DFT results

GaCu$_2$Te$_3$ (Cc) by r²SCAN => B$_0$ 57 GPa